Relaxed structures from a DFT study of these cases:
- S on Si's site with added H near the interface of SiO2 on Si(001) (model 3)
- S on Si's site near the interface of SiO2 on Si(001) (model 3)

They can include metastable forms and reference structures, such as a clean host or a free molecule. Learned potentials proposed many of the starting structures, and made any amorphous part.

A periodic cell (H6O69SSi132, charge +2), relaxed in HSE06:
208
Lattice="10.8886 0 0 0 10.8886 0 0.5359 0.1607 30.0152" pbc="T T T"
O 2.828 8.183 0.187
O 8.324 2.707 0.28
Si 4.414 4.112 0.634
Si 1.674 7.091 0.62
Si 3.944 9.307 0.645
Si 1.297 1.27 0.723
Si 7.256 1.56 0.785
Si 7.47 7.372 0.796
Si 9.157 9.097 0.76
Si 9.443 3.771 0.852
Si 2.839 5.41 1.861
Si 2.834 0.02 1.986
Si 8.334 5.513 1.994
Si 0.103 8.199 1.98
Si 5.591 8.204 1.958
Si 5.681 2.768 2.063
Si 8.31 10.841 2.106
Si 0.059 2.609 2.183
Si 4.234 1.381 3.332
Si 1.502 4.082 3.322
Si 4.233 6.76 3.273
Si 6.987 4.157 3.412
Si 9.727 6.787 3.388
Si 1.463 9.558 3.36
Si 6.852 9.563 3.414
Si 9.642 1.261 3.524
Si 2.863 8.146 4.641
Si 2.864 2.735 4.691
Si 0.178 5.427 4.737
Si 5.563 5.467 4.73
Si 8.289 8.165 4.689
Si 5.54 0.038 4.764
Si 8.303 2.73 4.761
Si 0.152 10.842 4.821
Si 1.513 1.374 6.087
Si 6.925 1.384 6.108
Si 4.21 4.093 6.075
Si 9.695 4.071 6.093
Si 1.529 6.81 6.066
Si 6.939 6.824 6.079
Si 4.184 9.515 6.058
Si 9.636 9.49 6.109
Si 5.569 2.745 7.438
Si 8.31 5.44 7.411
Si 2.863 5.453 7.448
Si 0.138 8.141 7.426
Si 5.566 8.185 7.43
Si 2.845 10.879 7.429
Si 8.292 10.889 7.449
Si 0.151 2.712 7.461
Si 4.207 1.373 8.761
Si 9.662 1.354 8.815
Si 1.505 4.08 8.813
Si 6.95 4.093 8.783
Si 4.219 6.824 8.809
Si 9.672 6.78 8.777
Si 1.476 9.523 8.784
Si 6.918 9.54 8.809
Si 5.606 5.454 10.138
Si 8.303 8.138 10.112
Si 5.534 10.928 10.134
Si 2.881 2.711 10.154
Si 8.29 2.733 10.156
Si 11.017 5.434 10.155
Si 2.837 8.184 10.156
Si 11.021 10.871 10.16
Si 1.521 1.349 11.494
Si 6.914 1.376 11.511
Si 4.247 4.117 11.507
Si 9.668 4.062 11.533
Si 1.501 6.776 11.503
Si 6.936 6.812 11.519
Si 9.633 9.488 11.474
Si 4.185 9.589 11.498
Si 11.076 2.712 12.832
Si 10.958 8.085 12.814
Si 5.583 8.244 12.789
Si 8.217 10.818 12.791
Si 5.5 2.69 12.899
Si 2.9 5.447 12.871
Si 8.356 5.494 12.894
Si 2.852 10.924 12.918
Si 9.607 1.316 14.003
Si 4.275 6.903 14.143
Si 1.434 9.442 14.121
Si 1.554 4.061 14.204
Si 6.881 9.525 14.246
S 6.972 4.168 14.322
Si 4.184 1.403 14.412
Si 9.661 6.811 14.358
Si 10.878 10.768 15.376
Si 8.397 2.647 15.491
Si 2.826 8.171 15.512
Si 11.117 5.403 15.569
Si 8.242 8.207 15.644
Si 5.713 5.836 15.682
Si 5.562 10.877 15.672
Si 2.994 2.975 15.751
O 1.044 0.904 16.095
Si 10.078 3.691 16.744
Si 7.207 1.152 16.912
Si 4.201 4.585 16.865
Si 1.796 6.571 16.883
Si 3.989 9.623 16.9
Si 9.398 9.775 16.886
Si 0.771 2.016 17.241
O 2.27 2.654 17.234
Si 6.937 7.136 17.281
O 3.046 5.632 17.38
O 8.357 10.965 17.356
H 3.067 10.565 17.588
O 5.032 4.008 18.118
H 9.616 4.066 18.086
O 6.755 2.03 18.189
O 1.059 7.22 18.167
O 9.982 9.001 18.196
Si 5.354 8.541 18.411
O 11.127 1.254 18.545
Si 6.311 3.415 18.902
O 7.55 4.468 18.899
O 9.556 6.458 18.936
Si 10.616 7.697 18.946
Si 8 6.017 19.176
O 5.977 9.825 19.222
O 4.779 7.505 19.532
Si 10.906 1.257 20.157
O 5.832 3.118 20.382
O 11.055 8.155 20.417
O 9.325 1.199 20.533
O 4.674 0.788 20.743
O 0.683 2.62 20.657
O 7.738 6.302 20.746
Si 5.657 10.401 20.725
O 0.701 10.787 20.718
O 3.258 2.953 21.02
Si 4.713 2.329 21.248
Si 4.571 7.657 21.152
O 7.051 10.877 21.342
O 1.602 4.964 21.417
Si 10.946 9.453 21.387
O 3.051 7.247 21.477
O 4.924 9.197 21.521
Si 8.599 0.248 21.645
Si 1.788 3.348 21.582
O 9.365 9.714 21.619
O 5.544 6.687 21.975
Si 7.026 6.097 22.209
Si 2.337 6.074 22.339
O 6.972 4.539 22.646
O 5.227 2.496 22.766
O 0.799 9.176 22.775
O 8.736 0.931 23.083
O 1.515 2.807 23.068
O 3.478 5.255 23.132
O 1.348 6.717 23.426
O 7.74 6.943 23.378
Si 6.202 3.479 23.617
H 1.933 3.215 23.832
Si 0.674 8.083 23.961
O 10.029 7.766 24.256
Si 8.089 1.192 24.535
O 7.212 2.548 24.454
O 5.321 4.325 24.671
Si 3.914 5.105 24.673
Si 8.607 7.219 24.723
O 7.18 10.795 24.952
O 2.729 4.202 25.319
O 4.061 6.553 25.35
O 1.372 8.643 25.28
O 9.319 1.431 25.547
O 8.764 5.821 25.535
O 7.961 8.362 25.675
O 5.445 8.808 25.747
Si 6.884 9.542 25.946
H 2.848 10.605 25.889
O 0.763 2.674 26.179
Si 4.543 7.645 26.444
Si 2.155 9.44 26.449
Si 2.036 3.555 26.629
Si 10.161 2.228 26.664
O 9.369 3.607 27.004
Si 8.987 5.186 27.008
O 3.244 8.386 27.063
O 3.134 2.617 27.345
O 5.317 4.136 27.439
O 6.927 10.166 27.448
O 1.632 4.761 27.612
O 5.392 6.817 27.559
O 1.1 9.952 27.568
O 10.194 6.019 27.726
O 5.379 1.435 27.772
O 7.614 5.371 27.832
O 10.355 1.18 27.893
Si 4.58 2.813 28.027
Si 6.034 5.436 28.111
Si 6.159 0.22 28.512
Si 0.589 5.515 28.579
Si 11.03 10.759 28.584
O 9.93 9.734 29.206
O 1.395 6.705 29.318
O 5.111 10.186 29.337
H 7.723 7.279 29.383
O 7.218 0.914 29.51
O 4.414 3.116 29.614
O 10.921 4.451 29.652
O 5.786 5.346 29.721
H 2.386 2.368 29.763
O 0.96 0.333 29.899

A periodic cell (H6O69SSi132, charge +1, net moment 1 μB), relaxed in HSE06:
208
Lattice="10.8886 0 0 0 10.8886 0 0.5359 0.1607 30.0152" pbc="T T T"
O 2.836 8.162 0.179
O 8.335 2.685 0.273
Si 4.415 4.104 0.637
Si 1.68 7.074 0.621
Si 3.95 9.287 0.643
Si 1.303 1.246 0.724
Si 7.26 1.545 0.781
Si 9.454 3.748 0.847
Si 7.477 7.349 0.79
Si 9.159 9.079 0.752
Si 2.842 5.393 1.866
Si 8.343 5.488 1.985
Si 0.106 8.179 1.974
Si 5.598 8.179 1.952
Si 2.839 10.882 1.986
Si 5.685 2.749 2.055
Si 8.311 10.819 2.099
Si 0.069 2.587 2.18
Si 4.244 1.354 3.325
Si 1.512 4.055 3.323
Si 4.244 6.734 3.272
Si 7.001 4.126 3.404
Si 9.736 6.758 3.381
Si 1.471 9.528 3.357
Si 6.86 9.534 3.41
Si 9.652 1.23 3.515
Si 2.87 8.115 4.639
Si 2.875 2.703 4.687
Si 0.184 5.397 4.733
Si 5.576 5.431 4.719
Si 8.296 8.131 4.683
Si 8.314 2.695 4.755
Si 0.159 10.809 4.815
Si 5.548 10.896 4.758
Si 1.524 1.337 6.079
Si 6.937 1.345 6.102
Si 9.707 4.031 6.088
Si 4.226 4.057 6.068
Si 1.538 6.774 6.063
Si 6.95 6.779 6.069
Si 4.193 9.481 6.053
Si 9.647 9.452 6.102
Si 5.583 2.706 7.432
Si 2.876 5.414 7.439
Si 8.321 5.396 7.405
Si 0.145 8.103 7.425
Si 5.572 8.134 7.413
Si 2.853 10.844 7.425
Si 8.3 10.843 7.443
Si 0.167 2.673 7.454
Si 4.224 1.33 8.754
Si 9.677 1.309 8.8
Si 1.534 4.033 8.803
Si 6.963 4.052 8.78
Si 9.688 6.727 8.773
Si 4.225 6.785 8.805
Si 1.487 9.482 8.781
Si 6.929 9.47 8.788
Si 8.309 2.682 10.142
Si 5.607 5.411 10.131
Si 11.051 5.385 10.141
Si 8.303 8.068 10.107
Si 5.548 10.853 10.1
Si 2.912 2.675 10.156
Si 2.843 8.145 10.161
Si 11.03 10.828 10.154
Si 9.644 9.419 11.45
Si 1.544 1.306 11.48
Si 6.925 1.288 11.451
Si 9.701 4.018 11.502
Si 4.281 4.067 11.523
Si 1.52 6.726 11.513
Si 6.935 6.749 11.527
Si 4.194 9.549 11.498
Si 11.104 2.671 12.815
Si 10.947 8.025 12.817
Si 5.578 8.194 12.795
Si 8.23 10.75 12.752
Si 5.593 2.622 12.856
Si 2.941 5.423 12.893
Si 8.341 5.377 12.869
Si 2.858 10.889 12.927
Si 9.657 1.218 13.947
S 7.05 3.913 14.129
Si 1.415 9.401 14.124
Si 1.56 4.048 14.197
Si 4.259 6.919 14.202
Si 6.876 9.5 14.23
Si 9.604 6.752 14.34
Si 4.2 1.41 14.379
Si 8.42 2.55 15.347
Si 10.883 10.725 15.37
Si 11.088 5.386 15.546
Si 2.794 8.162 15.53
Si 8.222 8.187 15.644
Si 5.55 10.868 15.643
Si 3.038 3.015 15.745
Si 5.624 6.036 15.856
O 1.034 0.876 16.087
Si 10.038 3.644 16.658
Si 7.209 1.167 16.839
Si 4.162 4.677 16.926
Si 1.736 6.561 16.895
Si 3.972 9.635 16.89
Si 9.368 9.775 16.869
Si 0.771 2.021 17.2
O 2.277 2.637 17.198
O 8.332 10.97 17.339
Si 6.899 7.276 17.368
O 2.883 5.558 17.48
H 3.056 10.613 17.535
H 9.483 4.016 17.969
O 6.755 2.106 18.078
O 1 7.271 18.149
O 4.958 4.033 18.183
O 9.911 9.026 18.214
O 11.127 1.294 18.533
Si 5.357 8.657 18.456
Si 6.287 3.439 18.869
O 7.502 4.519 18.904
O 9.53 6.463 18.941
Si 10.563 7.722 18.941
Si 7.958 6.066 19.173
O 5.904 9.963 19.285
O 4.776 7.606 19.575
Si 10.898 1.299 20.136
O 5.869 3.052 20.358
O 11.009 8.182 20.417
O 9.318 1.259 20.534
O 0.69 2.654 20.648
O 0.671 10.819 20.708
O 7.733 6.341 20.759
Si 5.618 10.472 20.803
O 4.587 0.816 20.866
O 3.272 3.054 20.988
Si 4.58 7.712 21.189
Si 4.702 2.382 21.251
O 1.585 5.016 21.418
Si 10.903 9.489 21.368
O 7.019 10.983 21.388
O 3.056 7.301 21.511
Si 8.582 0.314 21.643
Si 1.793 3.399 21.556
O 4.953 9.234 21.612
O 9.324 9.766 21.604
O 5.539 6.712 22.004
Si 7.029 6.134 22.213
Si 2.329 6.118 22.342
O 6.989 4.575 22.659
O 5.195 2.586 22.774
O 0.754 9.213 22.762
O 1.543 2.839 23.044
O 8.751 0.976 23.093
O 3.459 5.284 23.14
O 1.335 6.756 23.43
O 7.752 6.974 23.386
Si 6.2 3.527 23.623
H 1.976 3.243 23.8
Si 0.669 8.128 23.954
O 10.036 7.804 24.3
Si 8.075 1.215 24.533
O 7.189 2.567 24.457
O 5.333 4.388 24.681
Si 3.905 5.129 24.674
Si 8.61 7.242 24.733
O 7.17 10.809 24.94
O 1.401 8.705 25.25
O 2.739 4.196 25.314
O 4.023 6.574 25.363
O 8.77 5.84 25.542
O 9.292 1.444 25.565
O 7.951 8.376 25.687
O 5.436 8.817 25.745
Si 6.873 9.557 25.937
H 2.868 10.647 25.923
O 0.754 2.672 26.172
Si 4.531 7.66 26.449
Si 2.162 9.475 26.447
Si 2.028 3.556 26.617
Si 10.152 2.235 26.67
O 9.37 3.621 27.008
Si 8.981 5.198 27.013
O 3.239 8.412 27.07
O 3.118 2.619 27.347
O 5.301 4.137 27.437
O 6.917 10.18 27.437
O 1.615 4.77 27.586
O 5.378 6.822 27.558
O 1.087 9.965 27.555
O 10.18 6.027 27.749
O 5.361 1.434 27.775
O 7.598 5.372 27.821
O 10.349 1.188 27.899
Si 4.566 2.814 28.029
Si 6.019 5.437 28.108
Si 6.149 0.22 28.512
Si 0.585 5.507 28.579
Si 11.02 10.76 28.583
O 9.924 9.726 29.196
O 1.402 6.688 29.317
O 5.111 10.175 29.334
H 7.73 7.26 29.376
O 7.215 0.912 29.5
O 4.404 3.116 29.613
O 10.932 4.425 29.641
O 5.779 5.341 29.717
H 2.396 2.333 29.756
O 0.952 0.318 29.899

A periodic cell (H6O69SSi132), relaxed in HSE06:
208
Lattice="10.8886 0 0 0 10.8886 0 0.5359 0.1607 30.0152" pbc="T T T"
O 2.834 8.155 0.178
O 8.334 2.677 0.273
Si 4.413 4.103 0.644
Si 1.678 7.068 0.628
Si 3.947 9.28 0.648
Si 1.3 1.242 0.732
Si 7.257 1.539 0.787
Si 7.476 7.343 0.795
Si 9.157 9.076 0.755
Si 9.452 3.741 0.85
Si 2.84 5.387 1.873
Si 8.341 5.479 1.99
Si 0.103 8.172 1.978
Si 5.595 8.172 1.957
Si 2.834 10.873 1.991
Si 5.682 2.742 2.059
Si 8.307 10.812 2.104
Si 0.065 2.58 2.186
Si 4.241 1.345 3.331
Si 1.51 4.047 3.33
Si 4.242 6.727 3.28
Si 6.999 4.114 3.409
Si 9.735 6.749 3.386
Si 1.468 9.518 3.364
Si 6.858 9.525 3.416
Si 9.65 1.221 3.521
Si 2.865 8.105 4.649
Si 2.873 2.693 4.695
Si 0.182 5.388 4.741
Si 5.574 5.417 4.724
Si 8.293 8.12 4.691
Si 8.311 2.683 4.763
Si 0.156 10.798 4.822
Si 5.545 10.886 4.765
Si 1.522 1.325 6.085
Si 6.935 1.333 6.111
Si 4.224 4.046 6.077
Si 9.706 4.019 6.096
Si 1.534 6.763 6.074
Si 6.949 6.762 6.074
Si 9.644 9.44 6.11
Si 4.191 9.471 6.062
Si 5.581 2.694 7.441
Si 8.321 5.383 7.416
Si 0.14 8.09 7.438
Si 5.568 8.113 7.414
Si 2.851 10.833 7.434
Si 0.166 2.661 7.461
Si 2.873 5.403 7.45
Si 8.296 10.827 7.452
Si 4.224 1.317 8.764
Si 9.675 1.296 8.806
Si 1.531 4.021 8.814
Si 6.961 4.039 8.791
Si 9.686 6.712 8.791
Si 4.222 6.773 8.818
Si 6.926 9.441 8.788
Si 1.485 9.47 8.791
Si 8.31 2.667 10.149
Si 5.606 5.399 10.145
Si 8.291 8.045 10.123
Si 5.544 10.819 10.093
Si 2.914 2.669 10.165
Si 11.051 5.37 10.161
Si 2.838 8.134 10.175
Si 11.027 10.815 10.163
Si 6.924 1.248 11.427
Si 1.544 1.298 11.482
Si 9.689 4.012 11.519
Si 4.283 4.054 11.537
Si 1.525 6.711 11.534
Si 9.643 9.396 11.454
Si 4.191 9.537 11.515
Si 6.921 6.736 11.556
Si 5.598 2.567 12.82
Si 11.108 2.667 12.814
Si 10.937 8.005 12.83
Si 5.549 8.169 12.823
Si 8.229 10.728 12.752
Si 2.97 5.439 12.918
Si 8.32 5.36 12.895
Si 2.852 10.884 12.934
Si 9.674 1.192 13.93
S 7.073 3.805 14.065
Si 1.399 9.398 14.123
Si 1.572 4.048 14.19
Si 6.872 9.483 14.234
Si 4.283 6.904 14.288
Si 4.199 1.409 14.378
Si 9.581 6.743 14.361
Si 8.442 2.51 15.316
Si 10.884 10.722 15.37
Si 11.099 5.39 15.539
Si 2.786 8.182 15.518
Si 5.554 10.866 15.64
Si 3.073 3.056 15.744
Si 5.827 5.939 15.722
Si 8.205 8.183 15.67
O 1.04 0.871 16.085
Si 10.041 3.639 16.628
Si 7.221 1.168 16.829
Si 4.252 4.764 16.851
Si 1.757 6.573 16.881
Si 3.97 9.64 16.887
Si 9.363 9.779 16.863
Si 0.789 2.037 17.178
O 2.294 2.653 17.18
O 2.934 5.591 17.43
Si 6.842 7.278 17.362
O 8.336 10.974 17.361
H 3.068 10.637 17.524
H 9.464 4.002 17.934
O 6.761 2.131 18.051
O 4.973 4.086 18.152
O 1.013 7.243 18.159
O 9.945 9.037 18.202
O 11.152 1.324 18.53
Si 5.358 8.671 18.457
Si 6.289 3.47 18.832
O 7.516 4.533 18.919
O 9.525 6.477 18.939
Si 10.572 7.721 18.923
Si 7.943 6.096 19.148
O 5.883 9.989 19.297
O 4.759 7.638 19.597
Si 10.896 1.316 20.122
O 5.855 3.066 20.322
O 11.012 8.187 20.407
O 9.314 1.272 20.522
O 0.672 2.669 20.666
O 7.723 6.374 20.747
O 0.661 10.834 20.704
Si 5.604 10.494 20.808
O 4.57 0.836 20.88
O 3.261 3.078 20.977
Si 4.695 2.409 21.224
Si 4.579 7.741 21.203
Si 10.892 9.496 21.345
O 7.007 0.124 21.395
O 1.577 5.036 21.426
O 3.055 7.327 21.541
Si 8.576 0.324 21.623
Si 1.785 3.417 21.553
O 4.951 9.261 21.638
O 9.31 9.772 21.579
O 5.538 6.742 22.026
Si 7.033 6.161 22.197
Si 2.324 6.135 22.347
O 5.19 2.622 22.75
O 6.994 4.602 22.654
O 0.73 9.224 22.751
O 1.549 2.859 23.046
O 8.759 0.969 23.085
O 3.451 5.293 23.145
O 1.329 6.769 23.44
O 7.771 6.989 23.378
Si 6.202 3.547 23.601
H 1.999 3.262 23.793
Si 0.668 8.148 23.948
O 10.044 7.824 24.335
O 7.187 2.574 24.43
Si 8.072 1.222 24.514
O 5.339 4.396 24.676
Si 3.909 5.133 24.672
Si 8.611 7.253 24.732
O 7.164 10.819 24.938
O 1.42 8.741 25.229
O 2.747 4.198 25.321
O 4.024 6.576 25.369
O 8.767 5.85 25.543
O 9.284 1.455 25.556
O 7.941 8.383 25.685
O 5.428 8.826 25.75
Si 6.867 9.567 25.933
H 2.882 10.666 25.956
O 0.751 2.674 26.17
Si 2.164 9.486 26.449
Si 4.527 7.664 26.452
Si 2.026 3.557 26.615
Si 10.147 2.238 26.662
O 9.368 3.625 27.003
Si 8.977 5.203 27.011
O 3.232 8.413 27.072
O 3.112 2.619 27.352
O 5.295 4.138 27.438
O 6.912 10.186 27.435
O 1.608 4.771 27.583
O 5.374 6.825 27.562
O 1.077 9.963 27.551
O 5.354 1.434 27.78
O 7.592 5.371 27.817
O 10.175 6.027 27.754
O 10.341 1.185 27.889
Si 4.56 2.815 28.032
Si 6.014 5.438 28.11
Si 6.144 0.219 28.515
Si 0.58 5.503 28.582
Si 11.013 10.761 28.58
O 9.92 9.726 29.198
O 1.399 6.681 29.322
O 5.108 10.169 29.335
H 7.728 7.255 29.381
O 7.212 0.91 29.501
O 4.4 3.119 29.615
O 10.927 4.416 29.638
O 5.777 5.338 29.718
H 2.4 2.331 29.769
O 0.95 0.325 29.89

A periodic cell (H7O69SSi132, charge -1), relaxed in r2SCAN:
209
Lattice="10.8886 0 0 0 10.8886 0 0.5359 0.1607 30.0152" pbc="T T T"
O 2.828 8.164 0.144
O 8.339 2.678 0.234
Si 4.394 4.101 0.642
Si 1.67 7.079 0.61
Si 3.943 9.289 0.629
Si 1.296 1.252 0.721
Si 9.14 9.075 0.733
Si 7.258 1.546 0.767
Si 9.455 3.745 0.825
Si 7.461 7.347 0.759
Si 2.823 5.391 1.86
Si 5.589 8.177 1.939
Si 5.677 2.743 2.037
Si 8.339 5.485 1.956
Si 0.096 8.182 1.957
Si 2.843 10.891 1.969
Si 8.303 10.816 2.087
Si 0.06 2.591 2.175
Si 4.245 1.351 3.324
Si 1.503 4.053 3.327
Si 4.237 6.731 3.266
Si 1.469 9.53 3.339
Si 6.996 4.115 3.378
Si 9.73 6.755 3.366
Si 6.855 9.529 3.407
Si 9.646 1.226 3.508
Si 2.862 8.117 4.634
Si 2.874 2.697 4.691
Si 8.294 2.685 4.742
Si 0.171 5.396 4.733
Si 5.576 5.413 4.703
Si 8.295 8.124 4.684
Si 0.16 10.803 4.808
Si 5.544 10.889 4.762
Si 1.522 1.327 6.082
Si 6.935 1.334 6.112
Si 4.234 4.046 6.07
Si 9.68 4.023 6.072
Si 1.536 6.772 6.063
Si 6.945 6.758 6.058
Si 9.652 9.448 6.105
Si 4.185 9.479 6.059
Si 5.578 2.69 7.448
Si 11.017 2.661 7.421
Si 2.877 5.406 7.429
Si 8.317 5.39 7.418
Si 0.151 8.102 7.439
Si 5.564 8.103 7.393
Si 2.863 10.851 7.444
Si 8.298 10.822 7.453
Si 1.499 4.016 8.742
Si 4.235 1.32 8.8
Si 9.668 1.304 8.809
Si 6.962 4.042 8.8
Si 9.698 6.719 8.788
Si 4.229 6.769 8.811
Si 6.928 9.413 8.772
Si 1.496 9.482 8.804
Si 2.879 2.693 10.13
Si 0.197 5.374 10.114
Si 8.303 8.045 10.125
Si 5.59 10.82 10.101
Si 8.327 2.684 10.17
Si 5.606 5.407 10.154
Si 2.865 8.139 10.185
Si 11.029 10.833 10.175
Si 6.935 1.269 11.442
Si 1.567 1.307 11.491
Si 9.756 4.035 11.495
Si 4.207 4.076 11.476
Si 1.519 6.724 11.53
Si 9.634 9.422 11.47
Si 4.23 9.543 11.523
Si 6.975 6.698 11.572
Si 4.973 2.094 12.337
Si 0.235 2.661 12.829
Si 10.932 8.01 12.828
Si 5.609 8.163 12.812
Si 8.253 10.781 12.775
Si 8.397 5.317 12.909
Si 2.95 5.429 12.909
Si 2.872 10.879 12.947
S 7.299 3.681 13.89
Si 9.717 1.188 13.996
Si 1.431 9.356 14.117
Si 1.587 4.045 14.228
Si 4.302 6.891 14.24
Si 6.893 9.512 14.236
Si 9.612 6.741 14.35
Si 4.157 1.384 14.401
Si 8.512 2.604 15.341
Si 10.944 10.69 15.391
H 6.684 5.148 15.53
Si 2.823 8.154 15.537
Si 11.109 5.396 15.577
Si 5.583 10.913 15.643
Si 8.252 8.214 15.658
Si 3.087 3.016 15.778
Si 5.625 6.067 15.989
O 1.082 0.868 16.107
Si 10.094 3.646 16.718
Si 7.267 1.23 16.81
Si 1.746 6.581 16.919
Si 3.988 9.676 16.877
Si 9.392 9.808 16.891
Si 4.142 4.701 17.013
Si 0.817 2.018 17.213
O 2.328 2.626 17.249
O 8.359 0.121 17.368
Si 6.911 7.385 17.422
H 3.058 10.634 17.538
O 2.848 5.559 17.576
H 9.555 3.996 18.047
O 6.783 2.142 18.081
O 1.011 7.325 18.171
O 4.924 4.035 18.284
O 9.898 9.072 18.279
O 11.175 1.254 18.546
Si 5.358 8.729 18.47
Si 6.301 3.456 18.884
O 7.49 4.569 18.931
O 9.544 6.48 18.964
Si 10.565 7.751 18.954
Si 7.955 6.121 19.17
O 5.891 10.027 19.337
O 4.765 7.668 19.599
Si 10.916 1.296 20.132
O 5.931 3.032 20.393
O 9.33 1.267 20.533
O 11.006 8.18 20.456
O 0.706 2.657 20.652
O 7.748 6.391 20.777
O 0.678 10.828 20.759
Si 5.614 10.505 20.855
O 4.57 0.838 20.955
O 3.304 3.106 20.972
Si 4.582 7.744 21.206
Si 4.723 2.417 21.268
O 7.016 0.138 21.447
O 1.588 5.037 21.41
Si 10.9 9.492 21.394
Si 1.814 3.417 21.536
O 3.053 7.34 21.546
O 9.319 9.782 21.644
Si 8.591 0.341 21.652
O 4.974 9.253 21.674
O 5.525 6.713 22.015
Si 7.03 6.164 22.21
Si 2.333 6.131 22.341
O 7.022 4.603 22.671
O 5.181 2.648 22.806
O 0.75 9.214 22.796
O 1.582 2.856 23.033
O 8.78 1.026 23.098
O 3.468 5.289 23.134
O 1.334 6.741 23.448
O 7.731 7.016 23.398
Si 6.218 3.57 23.637
H 2.045 3.254 23.778
Si 0.671 8.115 23.972
O 10.038 7.79 24.327
Si 8.077 1.234 24.53
O 7.192 2.592 24.477
O 5.368 4.457 24.695
Si 3.914 5.151 24.67
Si 8.597 7.248 24.742
O 7.167 10.815 24.907
O 2.764 4.188 25.302
O 1.408 8.68 25.276
O 3.983 6.6 25.365
O 8.735 5.835 25.538
O 9.28 1.432 25.589
O 7.956 8.389 25.704
O 5.433 8.826 25.716
Si 6.87 9.571 25.919
H 2.859 10.652 25.904
O 0.746 2.68 26.145
Si 4.53 7.678 26.444
Si 2.165 9.483 26.455
Si 2.024 3.561 26.597
Si 10.152 2.24 26.674
O 9.366 3.625 27.003
Si 8.965 5.2 27.013
O 3.257 8.443 27.09
O 3.097 2.611 27.337
O 5.266 4.148 27.422
O 6.913 10.198 27.413
O 1.606 4.792 27.544
O 5.39 6.833 27.537
O 1.09 9.985 27.555
O 5.35 1.441 27.75
O 10.166 6.04 27.734
O 7.582 5.351 27.824
O 10.366 1.21 27.913
Si 4.545 2.815 28.022
Si 6.002 5.438 28.105
Si 6.139 0.228 28.498
Si 0.578 5.514 28.561
Si 11.014 10.765 28.594
O 9.904 9.727 29.166
O 1.396 6.699 29.287
H 7.705 7.277 29.341
O 5.099 10.17 29.3
O 7.217 0.919 29.469
O 4.386 3.112 29.603
O 10.934 4.407 29.598
H 2.341 2.325 29.71
O 5.75 5.346 29.708
O 0.94 0.299 29.918
